Calculated properties

beta-PbF2 was studied in DFT (LDA), where its E_form equals -2.51 eV atom⁻¹. In the lab, PbF2 (Fm-3m) shows a formation enthalpy of -161.6 kcal/mol (β, 298 K).